DFT results

Calculations on the (010) surface of SnSiGe (Cm) (4.2 Å film, hydrogen-capped) with DFT (PBE) yield a centre-to-centre vertical distance between the film's highest and lowest atoms other than hydrogen of 2.522 Å and a minimum pair distance r_min (H atoms omitted) of 2.399 Å.
With DFT (r2SCAN), we obtain for GeSi (100) (Iba2) (13.5 Å film with H-terminated surfaces) a centre-to-centre vertical distance between the film's highest and lowest atoms other than hydrogen of 11.36 Å and a minimum pair distance r_min (H atoms omitted) of 2.351 Å.
Calculations on a (010)-oriented surface of tin silicide SnSi₃ (Fmm2) (14.4 Å film with H-terminated surfaces) with DFT (PBEsol) yield a centre-to-centre vertical distance between the film's highest and lowest atoms other than hydrogen of 13.11 Å and a minimum pair distance r_min (H atoms omitted) of 2.358 Å.
Calculations on the (001) surface of GeSi3 (Cmcm) (7.8 Å film, hydrogen-capped) with DFT (PBE) yield a centre-to-centre vertical distance between the film's highest and lowest atoms other than hydrogen of 5.989 Å and a minimum pair distance r_min (H atoms omitted) of 2.361 Å.
Calculations on diamond-cubic germanium (001) (10.0 Å film with H-terminated surfaces) with DFT (PBEsol) yield a centre-to-centre vertical distance between the film's highest and lowest atoms other than hydrogen of 8.430 Å and a minimum pair distance r_min (H atoms omitted) of 2.442 Å.
With DFT (LDA), we obtain for 3C-silicon carbide (110) (F4̄3m) (6.1 Å film with H-terminated surfaces) a centre-to-centre vertical distance between the film's highest and lowest atoms other than hydrogen of 4.580 Å and a minimum pair distance r_min (H atoms omitted) of 1.859 Å.
Calculations on a (101̄0)-oriented surface of tin germanide SnGe (P6₃mc) (11.2 Å film with H-terminated surfaces) with DFT (r2SCAN) yield a centre-to-centre vertical distance between the film's highest and lowest atoms other than hydrogen of 8.643 Å and a minimum pair distance r_min (H atoms omitted) of 2.633 Å.
With DFT (PBE), we obtain for SiSn (100) (Pmm2) (6.4 Å film with H-terminated surfaces) a centre-to-centre vertical distance between the film's highest and lowest atoms other than hydrogen of 4.482 Å and a minimum pair distance r_min (H atoms omitted) of 2.352 Å.
With DFT (r2SCAN), we obtain for the (010) surface of SnSi2Ge3 (Imm2) (6.1 Å film, hydrogen-capped) a centre-to-centre vertical distance between the film's highest and lowest atoms other than hydrogen of 4.222 Å and a minimum pair distance r_min (H atoms omitted) of 2.377 Å.
With DFT (PBEsol), we obtain for diamond cubic silicon (001) (Fd3̄m) (10.9 Å film with H-terminated surfaces) a centre-to-centre vertical distance between the film's highest and lowest atoms other than hydrogen of 9.463 Å and a minimum pair distance r_min (H atoms omitted) of 2.342 Å.
With DFT (PBE), we obtain for GeSi₂Sn (112̄0) (R3m) (8.2 Å film with H-terminated surfaces) a centre-to-centre vertical distance between the film's highest and lowest atoms other than hydrogen of 6.494 Å and a minimum pair distance r_min (H atoms omitted) of 2.380 Å.
With DFT (PBEsol), we obtain for GeSi₂ (100) (C2/m) (5.8 Å film with H-terminated surfaces) a centre-to-centre vertical distance between the film's highest and lowest atoms other than hydrogen of 3.821 Å and a minimum pair distance r_min (H atoms omitted) of 2.344 Å.
With DFT (r2SCAN), we obtain for a (010)-oriented surface of tin silicide SnSi₅ (Imm2) (5.9 Å film with H-terminated surfaces) a centre-to-centre vertical distance between the film's highest and lowest atoms other than hydrogen of 4.175 Å and a minimum pair distance r_min (H atoms omitted) of 2.340 Å.
With DFT (PBE), we obtain for GeSi₄Sn (010) (Imm2) (8.1 Å film with H-terminated surfaces) a centre-to-centre vertical distance between the film's highest and lowest atoms other than hydrogen of 6.187 Å and a minimum pair distance r_min (H atoms omitted) of 2.358 Å.
Calculations on GeSi₃Sn₂ (112̄0) (P3m1) (8.4 Å film with H-terminated surfaces) with DFT (PBE) yield a centre-to-centre vertical distance between the film's highest and lowest atoms other than hydrogen of 6.521 Å and a minimum pair distance r_min (H atoms omitted) of 2.380 Å.
With DFT (PBEsol), we obtain for the (110) surface of C (Fd-3m) (5.0 Å film, hydrogen-capped) a centre-to-centre vertical distance between the film's highest and lowest atoms other than hydrogen of 3.725 Å and a minimum pair distance r_min (H atoms omitted) of 1.519 Å.